| Compound | Symmetry | Functional | Calculated smallest direct gap [eV] |
|---|---|---|---|
| Mg2Zn2STe3 | Cm | GGA-PBEsol | 1.075 |
| GaSc<sub>3</sub>O<sub>6</sub> | R3, No. 146 | GGA-PBE | 4.491 |